DFT results

## α-cristobalite SiO2(101) with 4.9 single silanols per nm², band of the umbrella of CH3 bonded to Al (2 modes per cell) at the reacting site after the step O-SiMe3* + AlMe3 → O-AlMe2* + SiMe4 (earlier: SiMe3(NMe2) binds at O-H and loses NMe2 as HNMe2), 1.6 nm² cell
rev-vdW-DF2 results
remark: such values missed their lab check in r2SCAN+rVV10; the product may have lower forms
intensity-weighted average harmonic wavenumber: 1184 1/cm

## amorphous HfO2 with 6.7 OH per nm², reaction O-ZrCl3* + H2O → O-ZrCl2(OH)* + HCl (co-reactant's ligand exchange; following O-H* + ZrCl4 → O-ZrCl3* + HCl; the grafted Zr is bonded to one O and one OH of the surface), 1.19 nm² cell
r²SCAN+rVV10 results
remark: one patch of a glass that a learned potential made; the saddle may be that of another motion
TS bond length of the new H-Cl bond: 1.28 Å
TS bond length of the new Zr-O bond: 1.94 Å
saddle-point distance R(O···H) of the bond broken in the reaction: 2.74 Å
saddle-point distance R(Zr···Cl) of the bond broken in the reaction: 3.19 Å